Computed values

formula & symmetry & case & experiment & method & remark & result \\
\hline
Au2Cu13 & P-1 & Hg substituting for Au, 1 in 4 & - & r²SCAN & - & density of states within about 0.4 eV of the Fermi level 0.285 states/eV per atom \\
XA-type Mn$_2$CoGa & - & Mn-site Mo (next to 4 Co and 4 Mn), 1/16 substitution & - & GGA-PBEsol & doubtful & lattice constant a 5.681 Å; mean distance from the doped site to its 8 nearest neighbours 2.488 Å; change in volume per atom 0.949 % \\
Cs2RuCl2Br4 & I4/mmm & neutral Cl vacancy, 36-atom cell & - & r²SCAN & - & mean outward shift of the defect site's first shell of neighbours 0.316 Å; largest shift of a host atom 0.316 Å \\
TbHO2 & P21/m & (010) surface, 7.3 Å film & - & GGA-PBEsol & - & distance between the film's outermost nuclei 7.242 Å; shortest distance between two atoms 0.975 Å \\
HfAgGe2 & P4/nmm & - & - & r2SCAN+rVV10 & - & calculated band gap 0.00 eV \\
ordered HfS$_{0.6}$SeTe$_{0.4}$ & P3m1 & Se-site I (site 2 of 5), 1/15 substitution & - & r2SCAN+D3(BJ) & - & lattice constant a 3.754 Å; lattice constant c 31.41 Å; mean distance from the doped site to its 3 nearest neighbours 2.954 Å; change in volume per atom 0.755 % \\
intermetallic AuAg$_4$ & - & (001) surface slab, ~10 Å thick ({100} of the parent cubic lattice), outermost Ag replaced by Pd & - & mBEEF & - & work function 5.06 eV \\
NbMo$_2$Pt$_2$Si$_6$ (niobium molybdenum platinum silicide) & Cm & - & - & GGA-PBEsol & - & density of states within about 0.4 eV of the Fermi level 0.503 states/eV per atom; shear modulus (Hill average) 76.05 GPa; Young's modulus (Hill average) 202.4 GPa; Poisson's ratio (Hill average) 0.331; longitudinal speed of sound in a polycrystal 5.803 km/s; transverse speed of sound in a polycrystal 2.919 km/s \\
GaSb & Fm-3m & - & - & SevenNet-0 (machine-learned potential) & - & volume 24.3 Å³/atom \\
Li$_9$BiSb$_2$ (lithium bismuth antimonide) & Immm & (0 0 1) surface plane, film thickness 13.9 Å & - & r²SCAN & - & ionization energy 3.83 eV \\
intermetallic IrCu & P4/nmm & (1 0 0) surface plane, film thickness 10.8 Å & - & r2SCAN+SOC & - & work function 4.78 eV \\
intermetallic WMn$_2$ & P6$_3$/mmc & - & - & HSE12 & - & density of states within about 0.4 eV of the Fermi level 0.539 states/eV per atom \\
Pd2SnTe3Se3 & Cm & neutral Pd vacancy (site 1 of 2), 27-atom cell & - & PBEsol+DMFT & - & largest lasting moment of a d shell in the paramagnet 0.052 μB; largest instantaneous moment of a d shell 0.869 μB \\
intermetallic PdPt$_2$Al & P4/mmm & - & - & r2SCAN+rVV10 & - & density of states within about 0.4 eV of the Fermi level 0.661 states/eV per atom \\
UPS & P4/nmm & - & ordered moment = 1.6 μB (ZrSiS type, for U) & PBEsol+SOC & doubtful & density of states within about 0.4 eV of the Fermi level 1.381 states/eV per atom; largest spin moment on one atom 1.231 μB; largest orbital moment on one atom, in size 1.568 μB \\
CeTi$_2$O$_6$ (cerium titanium oxide) & P$\bar{3}$1m & (11$\bar{2}$0) surface plane, film thickness 10.1 Å & - & r²SCAN & - & surface energy 1.09 J/m2 \\
TlBr (thallium bromide) & P6$_3$/mmc & Tl-site Zn, 1/18 substitution & - & GGA-PBEsol & - & net spin moment of the cell 1 μB; largest spin moment on one atom 0.163 μB \\
intermetallic TiIr$_2$ & Cmmm & (0 1 0) surface plane, film thickness 5.9 Å & - & r²SCAN & - & density of states within about 0.2 eV of the Fermi level 0.983 states/eV per atom \\
In4AlAs4Sb & I-4m2 & Ga substituting for Al, 1 in 5 & - & mBEEF & - & calculated gap between filled and empty levels 0.068 eV \\
CoAuIn & P3m1 & (11-20) surface, 4.4 Å film & - & vdW-DF-cx & - & work function 4.38 eV \\
Cs$_2$OsCl$_6$ (cesium osmium chloride) & Fm$\bar{3}$m & - & - & MACE-MPA-0 (machine-learned potential) & - & shear modulus (Hill average) 4.15 GPa; Young's modulus (Hill average) 10.55 GPa; elastic constant C11 13.46 GPa; elastic constant C12 4.76 GPa; elastic constant C44 4.03 GPa; Poisson's ratio (Hill average) 0.270 \\
intermetallic Sc$_4$Pd$_2$CuIn & R$\bar{3}$m & neutral antisite Sc on the Cu sublattice, 32-atom simulation cell & - & GGA-PBEsol & - & density of states within about 0.4 eV of the Fermi level 0.925 states/eV per atom \\
Ru$_2$B$_3$C & Fmm2 & - & - & GGA-PBEsol & - & density of states within about 0.4 eV of the Fermi level 0.442 states/eV per atom; highest zone-centre vibration of the computed cell 821.2 cm⁻¹ \\
TaWS$_4$ (tantalum tungsten sulfide) & Pmmn & 2D sheet, 1 layer thick & - & HSE06+D3(BJ) & - & calculated band gap 0.00 eV \\